Calculated properties

Compound; Symmetry; Case; Theory; Result
trigonal In2Sn2Te5; P-3m1, trigonal; -; MVS; calculated band-gap energy 0.00 eV
orthorhombic FeS2; -; -1.2% uniaxial strain along [010]; TPSS; "directionally averaged hole effective mass (harmonic mean) 0.793 m0; E_strained − E_unstrained 2.507 meV/atom; uniaxial stress (tension positive) -4.892 GPa"